Task: estimate the r2SCAN ΔSCF on r2SCAN+rVV10 geometries result for a C atom (in C4H12NSi; bonded to 3 H and N; one of 2 alike) of the adsorbed product of the step SiMe2(NMe2)2 → SiMe2(NMe2)* + NMe2* on clean α-Al2O3(0001) (θ = 0.73 nm⁻²) (remark: not checked against measurements; the product may have lower forms).
Answer: ΔE_b(C 1s) vs. C bound to 3 H and one N in gaseous (CH3)2Si[N(CH3)2]2 -0.35 eV